Q: What does CHGNet 0.3.0 (machine-learned potential) give for zinc-blende InP [F-43m] (-1% biaxial strain in the (001) plane)?
A: The elastic strain energy is 0.751 meV/atom and the half-trace of the in-plane stress tensor (compression negative) is -0.406 GPa.